At the the study of a defect (r2SCAN+rVV10, against HSE06's band edges) level, the H interstitial in As₂Se₂S in C2/m, monoclinic shows a ΔHf of the defect at EF = E_VBM + Eg/2 in its most favorable growth limit of 1.15 eV.
According to DFT-r2SCAN, Zn₂BeO₃ in Imm2, orthorhombic has a bulk elastic modulus of 168 GPa.